Formula & Symmetry & System & Theory & Remark & Result \\
\hline
orthorhombic carbon disulphide & Cmce, orthorhombic & (010) plane strained biaxially by +4.5% & DSH & - & calculated energy gap 6.15 eV \\
tetragonal ordered W0.75Mo0.25O3 & I4mm, tetragonal & - & EV93 & - & median energy of optical transitions 4.470 eV \\
trigonal RuCoFeGe & P3m1, trigonal & P3m1 configuration, 67% heteroatomic pairs & HSE06 & - & calculated energy gap 0.00 eV \\
MoSbBi & C2/m & - & TM & doubtful: it includes the strain energy of another functional's geometry & formation energy per atom 0.01 eV atom⁻¹ \\
monoclinic hafnium germanate & C2/m, monoclinic & cell parameters taken from TiGeO4 & r2SCAN & - & median energy of optical transitions 11.03 eV \\
tetragonal Al5CoPt4 & P4/mmm, tetragonal & shear strain of +4.5% between the [001] and [100] directions & r2SCAN & - & electronic DOS in a window of about ±0.2 eV centered on the Fermi energy 0.307 states/eV per atom; spin polarisation in the vicinity of the Fermi level 6.14 %; highest spin magnetic moment among all atomic sites 1.047 Bohr magnetons \\
rhombohedral ZnPbTe2 & R3m, rhombohedral & (0001) plane strained biaxially by +2% & PET-OMat-S+D3(BJ) (machine-learned potential) & - & elastic strain energy 4.494 meV per atom; mean in-plane normal stress in the tension-positive convention 0.982 GPa \\
orthorhombic HgInLaS3 & Cmcm, orthorhombic & [100] axis strained uniaxially by +1% & PBEsol & - & hole effective mass m_h* harmonically averaged over directions 0.512 m0; elastic strain energy 0.230 meV per atom; uniaxial stress (tension positive) 0.286 GPa \\